{"formula": "GdZrSb", "sg": "I4/mmm", "xc": "r2SCAN+rVV10", "resistivity times mean free path along worst axis [×10⁻¹⁶ Ω m²]": 39.3, "spin polarisation of current [%]": 36}
{"formula": "In2Ta3Te6", "sg": "#155", "xc": "r2SCAN+rVV10", "resistivity times mean free path along worst axis [×10⁻¹⁶ Ω m²]": 103}
{"formula": "Cu2Zn4Al", "sg": "Cmmm", "xc": "DFT-r2SCAN", "resistivity times mean free path along worst axis [×10⁻¹⁶ Ω m²]": 14.0}
{"formula": "La2Pd5Sn", "sg": "#107", "xc": "DFT-r2SCAN", "resistivity times mean free path along worst axis [×10⁻¹⁶ Ω m²]": 110}
{"formula": "Ag2Au8Bi", "sg": "#12", "xc": "DFT-r2SCAN", "resistivity times mean free path along worst axis [×10⁻¹⁶ Ω m²]": 19.7}
{"formula": "EuThPd2", "sg": "#11", "xc": "DFT-r2SCAN", "resistivity times mean free path along worst axis [×10⁻¹⁶ Ω m²]": 28.6}
{"formula": "VRh2Cu", "sg": "#59", "xc": "DFT-r2SCAN", "resistivity times mean free path along worst axis [×10⁻¹⁶ Ω m²]": 20.6}
{"formula": "Hf8C4N", "sg": "#166", "xc": "DFT-r2SCAN", "resistivity times mean free path along worst axis [×10⁻¹⁶ Ω m²]": 32.7}
{"formula": "BaSc2P2", "sg": "#139", "xc": "r2SCAN+rVV10", "resistivity times mean free path along worst axis [×10⁻¹⁶ Ω m²]": 102}
{"formula": "La2Pd4AuAl3", "sg": "P-4m2", "xc": "DFT-r2SCAN", "resistivity times mean free path along worst axis [×10⁻¹⁶ Ω m²]": 32.8}
{"formula": "Ti3Cr2Si3", "sg": "#193", "xc": "DFT-r2SCAN", "resistivity times mean free path along worst axis [×10⁻¹⁶ Ω m²]": 77.4}
{"formula": "Ag3Ni2O4", "sg": "P63/mmc", "xc": "DFT-r2SCAN", "resistivity times mean free path along worst axis [×10⁻¹⁶ Ω m²]": 98.6, "spin polarisation of current [%]": 19}